Computed values

Au2PtF6 (P21/c)
functional: r2SCAN+rVV10
density-of-states mass md* for holes: 4.6 m0
300 K effective density of valence-band states NV: 2.5e+20 cm⁻³
ΔE(VB1–VB2): 0.00 eV